Simulation summary

K₂Ba₂W₃O₁₂ (C2, No. 5) / r2SCAN meta-GGA / density: 5.35 g/cm³ / energy above competing phases: 59 meV/atom / cohesive energy: 5.99 eV/atom